DFT results

Q: What does DFT (r2SCAN) give for K$_{4}$V$_{2}$O$_{19}$S$_{4}$ (#2)?
A: The elastic stiffness constant C$_{45}$ is 0.3 GPa, the elastic stiffness constant C$_{46}$ is 0.9 GPa and the elastic stiffness constant C$_{56}$ is 2.2 GPa.

Q: What does DFT (r2SCAN) give for Ti$_{2}$NiTe$_{4}$ (#12)?
A: The elastic stiffness constant C$_{11}$ is 97.0 GPa, the elastic stiffness constant C$_{12}$ is 20.6 GPa, the elastic stiffness constant C$_{13}$ is 23.6 GPa, the elastic stiffness constant C$_{22}$ is 98.6 GPa, the elastic stiffness constant C$_{23}$ is 29.3 GPa and the elastic stiffness constant C$_{33}$ is 82.0 GPa.

Task: estimate the DFT (r2SCAN) result for AuFe$_{2}$Zr$_{6}$ (#71).
Answer: density of states at the Fermi energy 0.81 per eV per atom

Q: What does r2SCAN+rVV10 give for CrPSe$_{2}$S$_{2}$ (#12)?
A: The minimum phosphorus–sulfur bond distance d$_{min}$ is 2.10 Å, the minimum phosphorus–selenium bond distance d$_{min}$ is 2.17 Å and the minimum chromium–sulfur bond distance d$_{min}$ is 2.43 Å.

Q: What does r2SCAN+rVV10 give for C$_{6}$H$_{18}$Cl$_{2}$N$_{18}$O$_{4}$Zn (#143)?
A: The ⟨V$_{Bader}$⟩(Zn) is 9.5 Å3, the ⟨V$_{Bader}$⟩(C) is 6.4 Å3, the ⟨V$_{Bader}$⟩(O) is 15.9 Å3, the ⟨V$_{Bader}$⟩(N) is 12.9 Å3, the ⟨V$_{Bader}$⟩(H) is 3.7 Å3 and the ⟨V$_{Bader}$⟩(Cl) is 19.2 Å3.

Task: estimate the DFT (r2SCAN) result for Al$_{4}$Co$_{5}$Si (#123).
Answer: elastic stiffness constant C$_{11}$ 314 GPa, elastic stiffness constant C$_{12}$ 135 GPa, elastic stiffness constant C$_{13}$ 152 GPa, elastic stiffness constant C$_{33}$ 298 GPa, elastic stiffness constant C$_{44}$ 154 GPa and elastic stiffness constant C$_{66}$ 154 GPa

Task: estimate the DFT (r2SCAN) result for MgCa$_{4}$Sr (#51).
Answer: atomic volume 42.3 A^3/atom

Q: What does r2SCAN+U+rVV10 give for KSnVCl6 (P312)?
A: The EFG V$_{zz}$ (V) is 6.88 ×10²¹ V/m², the EFG asymmetry parameter η at the V site is 0.00, the absolute value of eQV_zz/h at the vanadium nucleus is 8.65 MHz, the frequency of the uppermost V NQR line is 1.85 MHz, the EFG V$_{zz}$ (Cl) is -8.10 ×10²¹ V/m² and the EFG asymmetry parameter η at the Cl site is 0.72.